DFT results

| crystal | space group | case | method | remark | result |
|---|---|---|---|---|---|
| Ga₅As₃Te₃ | Pmm2 | - | r2SCAN+rVV10 | - | shear modulus of elasticity 33 GPa; E 81 GPa |
| SmPdSn | Pnma | neutral Pd vacancy, Pd-rich | r2SCAN | - | defect formation energy 2.05 eV |
| V₆₄RhAl₃₁C₃₂ | P6̄m2 | - | PBEsol | - | E_form -0.57 eV per atom |
| (0001)-oriented MoTeSe surface | P3̄m1 | - | HSE06, as a correction to r2SCAN+rVV10 | - | HSE06 ionization potential 5.09 eV; electron affinity χ calculated with HSE06 4.43 eV |
| Y₆Bi₁₇PtO₃₆ | P1 | - | HSE06 | - | calculated direct band gap 1.74 eV |
| LaIr₂Ge₂ | P4/nmm | - | r2SCAN+rVV10 | - | mass density 11.99 g/cc; E_compound − E_competing phases -62 meV per atom; cohesive energy E_c 6.38 eV per atom; DOS at the Fermi level 0.52 per eV per atom |
| AgZn2AlSe4 | I-42m | - | r2SCAN | - | E_form -0.79 eV per atom |
| ordered In₀.₅Ga₀.₅Se | P3m1 | - | an optimally tuned hybrid with spin-orbit coupling | - | calculated band-gap energy 0.96 eV |
| (010)-oriented RbTlS₄ surface | P1 | - | r2SCAN+rVV10 | - | surface energy per unit area 0.22 J m⁻² |
| (110)-oriented Cu₂MgSiTe₃S surface | Cm | - | r2SCAN | - | surface energy per unit area 0.40 J m⁻² |
| Ca6Tl5 | Immm | - | r2SCAN+rVV10 | - | shear modulus of elasticity 19 GPa; E 48 GPa |
| (111)-oriented CsI₅ surface | Cmcm | - | r2SCAN+rVV10 | - | surface energy per unit area 0.15 J m⁻² |
| CrSiF₆ | P1̄ | - | a learned potential, on slabs that it relaxed and DFT didn't | - | weighted surface energy ⟨γ⟩ from the Wulff construction (slabs optimised with an ML potential, not with DFT) 0.32 J m⁻²; Wulff area fraction of the main facet family from slabs relaxed with a machine-learning potential but not with DFT 40 %; Wulff shape flatness (MLIP-relaxed slabs, no DFT relaxation) 1.31; elongation of the Wulff polyhedron based on surface slabs relaxed by a machine-learned force field instead of DFT 1.07; ECS sphericity from MLFF-relaxed slabs without DFT relaxation 0.80 |
| ordered Cd₀.₅Zn₀.₅GeP₂ | I4̄ | substitutional Ni on the Ge site | the study of a defect (r2SCAN, against HSE06's band edges) | - | defect formation energy E_f (E_F at midgap, most favorable chemical potentials) 1.67 eV; formation energy of the defect on its preferred site (Fermi level at midgap, most favourable chemical potentials) 1.65 eV |
| Sc2S | P4/nmm | - | r2SCAN+rVV10 | - | particle elongation (Gibbs–Wulff construction) 1; flatness of the equilibrium crystal habit 1.39; percentage of total facet area from the dominant form in the equilibrium morphology 51 %; average surface energy of the equilibrium crystal shape 0.959 J m⁻²; formation energy at a particle size of 5 nm -1.243 eV per atom |
| olivine-type Mn2SiS4 | Pnma | (121) surface | r2SCAN | - | surface energy per unit area 0.48 J m⁻² |
| Nb₂ReB₂ | P4/mbm | - | r2SCAN | - | bulk modulus 301 GPa |
| InTaO4 | Cmmm | - | r2SCAN | - | r2SCAN high-frequency relative permittivity 4.58 |
| CaAg₅In | Pnma | - | r2SCAN | - | total magnetic moment per atom 0.00 Bohr magnetons per atom |
| CoIn₄ | P4/mmm | no spin | r2SCAN | - | calculated band-gap energy 0.00 eV |
| CuSe2 | Pnnm | (010) surface | r2SCAN | on (010), nearest to Se | r2SCAN CH₄* dissociation barrier 2.65 eV; activation barrier E_a for dissociative adsorption of CH₄(g) calculated with the r2SCAN functional 2.575 eV; CH₄ dissociation TS energy (r2SCAN) 2.58 eV |
| Sc8ZrSi2N6 | R-3 | - | r2SCAN | - | E_form -1.63 eV per atom |
| (331)-oriented Sc₃MgPt₂ surface | Fd3̄m | - | r2SCAN | - | surface energy per unit area 1.38 J m⁻² |
| Ca₃MoO₆ | R3̄ | substitutional Th on the Ca site | the study of a defect in HSE06 (with r2SCAN's lattice and size correction) | - | donor ionisation energy E_C − E_D calculated with HSE06 0.80 eV; deepest defect level from the nearest band edge (HSE06) 1.09 eV |
| (114)-oriented Pt₄Zn₃Ga surface | I4/mmm | - | RPBE | on (114), next to Pt | E_a(CH₄(g) dissociative adsorption, RPBE) 1.50 eV; RPBE transition-state energy for CH₄ dissociation 1.50 eV; dissociative chemisorption energy of CH₄ with fragments on neighbouring sites at the RPBE level 0.97 eV |
| (0001)-oriented CsTe₂O₆ surface | R3̄m | - | r2SCAN | - | surface energy per unit area 0.69 J m⁻² |
| PdRh₂Se₄ | C2/m | - | r2SCAN | - | mean atomic volume 19.3 A^3/atom |
| ZrIrCu | Imma | - | r2SCAN | - | bulk modulus 204 GPa |
| BaIn₂Te₄ | Cccm | - | HSE06+D3 | - | E_form -0.91 eV per atom |
| Hf₆In₂N | Fm3̄m | - | r2SCAN | - | mean atomic volume 19.5 A^3/atom |
| ZnInAsSe | R3m | - | r2SCAN | - | r2SCAN high-frequency relative permittivity 9.01 |
| Ba₃Ti₄O₉ | C2 | - | r2SCAN+U | - | E_form -3.14 eV per atom |